Computed values

With MACE-MPA-0 (machine-learned potential), we obtain for CrAu5 (P4/mmm) (remark: not the ground state) a lowest optical phonon at the zone centre (negative if imaginary) of 41.92 cm⁻¹.